{"compound": "CoRhGe2", "space_group": "#14", "method": "r2SCAN", "compression modulus [GPa]": 157}
{"compound": "Ag2HgSnTe2Se2", "space_group": "#5", "method": "r²SCAN+rVV10", "compression modulus [GPa]": 36}
{"compound": "AgBe6Au11O24", "space_group": "P-1", "method": "r²SCAN+rVV10", "compression modulus [GPa]": 141}
{"compound": "Pb2RuO6", "space_group": "P42/mnm", "method": "r2SCAN", "compression modulus [GPa]": 152}
{"compound": "Sc2Te3 (scandium(III) telluride)", "space_group": "#10", "method": "r²SCAN+rVV10", "compression modulus [GPa]": 38}
{"compound": "NiCuZn2", "space_group": "P4/mmm", "method": "r2SCAN", "compression modulus [GPa]": 151}
{"compound": "pyrite-type platinum diantimonide", "space_group": "#205", "method": "r²SCAN+rVV10", "compression modulus [GPa]": 123}
{"compound": "Zr3Ge2Sb4", "space_group": "#25", "method": "r2SCAN", "compression modulus [GPa]": 100}